Ag-Cu-Al compound Ag3Cu2Al2 in No. 160, (11-20)-oriented surface, thickness t = 4.2 Å | DFT (r2SCAN) | mean distance to the nearest neighbour: 2.591 Å | distance between the film's outermost nuclei: 2.932 Å | shortest distance between two atoms: 2.324 Å
Hf-Au-Ga compound HfAu4Ga, film with its surfaces parallel to the (100) planes, film thickness ca. 7 Å, Miller indices {110} in the underlying tetragonal lattice, Ni substitution at the outermost Au positions | DFT-PBEsol | mean distance to the nearest neighbour: 2.550 Å | height between the outermost atoms: 4.609 Å | distance from a replaced site to the nearest atom of the rest of the film: 2.381 Å
Al4P2AsSb(11-20) surface in No. 156, thickness t = 10.0 Å | hybrid DFT (HSE06) | mean distance to the nearest neighbour: 2.401 Å | distance between the film's outermost nuclei: 9.229 Å | shortest distance between two atoms: 2.287 Å
Co-Ni compound Co2Ni3 in No. 139, (101)-oriented surface, thickness t = 9.7 Å | DFT (r2SCAN) | mean distance to the nearest neighbour: 2.380 Å | distance between the film's outermost nuclei: 8.904 Å | shortest distance between two atoms: 2.289 Å
Sc-Co-Ga compound Sc5CoGa4 in No. 123, (110)-oriented surface, thickness t = 4.5 Å | DFT (r2SCAN) | mean distance to the nearest neighbour: 2.700 Å | distance between the film's outermost nuclei: 2.818 Å | shortest distance between two atoms: 2.355 Å
La-Ni-Sn compound La2Ni2Sn in No. 127, (100)-oriented surface, thickness t = 11.2 Å | DFT (r2SCAN) | mean distance to the nearest neighbour: 2.666 Å | distance between the film's outermost nuclei: 10.30 Å | shortest distance between two atoms: 2.381 Å
BaIrNiSi2 in I-4m2, (100) surface, 8.0 Å film | DFT (r2SCAN) | mean distance to the nearest neighbour: 2.481 Å | distance between the film's outermost nuclei: 6.025 Å | shortest distance between two atoms: 2.200 Å
Ba3Pd2Ga2 in Immm, (100) surface, 10.9 Å film | DFT (r2SCAN) | mean distance to the nearest neighbour: 2.875 Å | distance between the film's outermost nuclei: 9.301 Å | shortest distance between two atoms: 2.433 Å
Ni-Cu-Al compound Ni2Cu3Al3 in No. 189, (10-10)-oriented surface, thickness t = 5.6 Å | DFT (r2SCAN) | mean distance to the nearest neighbour: 2.460 Å | distance between the film's outermost nuclei: 4.343 Å | shortest distance between two atoms: 2.405 Å
Ti-In compound Ti2In5, film with its surfaces parallel to the (100) planes, roughly 10 Å in thickness, outermost In sites occupied by Cd | DFT-PBEsol | mean distance to the nearest neighbour: 2.889 Å | height between the outermost atoms: 9.195 Å | distance from a replaced site to the nearest atom of the rest of the film: 2.836 Å
AlIn4As3Sb2(11-20) surface in No. 160, thickness t = 8.7 Å | DFT (r2SCAN) | mean distance to the nearest neighbour: 2.623 Å | distance between the film's outermost nuclei: 7.698 Å | shortest distance between two atoms: 2.464 Å
La-Co-Ga compound LaCo2Ga5 in No. 71, (010)-oriented surface, thickness t = 13.7 Å | DFT (r2SCAN) | mean distance to the nearest neighbour: 2.422 Å | distance between the film's outermost nuclei: 12.68 Å | shortest distance between two atoms: 2.254 Å